DFT results

crystal, space group, method, result
CaAl2Si2-type BaCd2As2, P-3m1, r2SCAN+rVV10, magnetic moment 0.00 μB/atom
tetragonal Zn2TeSe, I-42d, r2SCAN+rVV10, density 5.57 g/cm³; energy above competing phases 14 meV/atom; cohesive energy 2.81 eV/atom
monoclinic TiVSe4, P2/m, r2SCAN+rVV10, "barrier to sliding 2.94 meV/Å²; barrier to sliding, at the harder gap if there are two 2.94 meV/Å²"
scheelite-type silver pertechnetate (1 1 2), I4_1/a, r²SCAN, ionization potential 7.27 eV